{"compound": "orthorhombic yttrium tungstate", "system": "valence-band holes", "method": "HSE06", "remark": "The holes are so heavy that they may hop rather than move in bands, which the calculation assumes", "Seebeck coefficient at 600 K (doping 1e+18 per cm³) [μV/K]": 813, "Seebeck coefficient at 600 K (doping 1e+19 per cm³) [μV/K]": 615, "Seebeck coefficient at 600 K (doping 1e+20 per cm³) [μV/K]": 416, "Seebeck coefficient at 600 K (doping 1e+21 per cm³) [μV/K]": 221}
{"compound": "In2(N2H6)F8·2H2O", "space_group": "P-1", "method": "r2SCAN+rVV10", "highest phonon frequency [cm-1]": 3333, "highest longitudinal phonon frequency at gamma [cm-1]": 3333, "mean phonon frequency [cm-1]": 927, "Debye temperature of the mean phonon frequency [K]": 1779, "widest phonon gap [cm-1]": 1070, "zero point energy [meV/atom]": 172.5}
{"compound": "CsMn4Cl9", "space_group": "No. 88", "system": "evaluated at temperature T = 300 K", "method": "r2SCAN+U+rVV10", "lattice thermal conductivity (a) [W/(m K)]": 0.74, "lattice thermal conductivity (b) [W/(m K)]": 0.74, "lattice thermal conductivity (c) [W/(m K)]": 0.75}
{"compound": "mercury indium selenide", "space_group": "No. 82", "method": "r2SCAN+rVV10 and r2SCAN", "largest shear thickness coupling k2 [%]": 3.9, "largest clamped film e31f [C/m²]": 0.33, "largest harvesting figure [GPa]": 1.0}
{"compound": "strontium hexafluorogermanate", "space_group": "No. 225", "system": "negative charge carriers (e⁻)", "method": "r2SCAN + SOC", "Seebeck coefficient at 900 K (doping 1e+18 per cm³) [μV/K]": -580, "Seebeck coefficient at 900 K (doping 1e+19 per cm³) [μV/K]": -382, "Seebeck coefficient at 900 K (doping 1e+20 per cm³) [μV/K]": -194, "Seebeck coefficient at 900 K (doping 1e+21 per cm³) [μV/K]": -59}
{"compound": "Mo2Te3Se", "space_group": "No. 156", "method": "r²SCAN", "powder d [pm/V]": 19.8, "largest d with pump and harmonic polarised alike [pm/V]": 40.8, "Miller ratio [pm/V]": 0.007}
{"compound": "Rb2ZnGeSe4", "space_group": "No. 121", "method": "r2SCAN+rVV10", "vibrational free energy (50 K) [meV/atom]": 23, "vibrational free energy (100 K) [meV/atom]": 17, "vibrational free energy (200 K) [meV/atom]": -9, "vibrational free energy (298 K) [meV/atom]": -46, "vibrational free energy (600 K) [meV/atom]": -203, "vibrational free energy (1000 K) [meV/atom]": -471}
{"compound": "Na3Y2ScSe6", "space_group": "No. 12", "method": "r2SCAN+rVV10", "isochoric specific heat at 298 K [J/(g K)]": 0.374}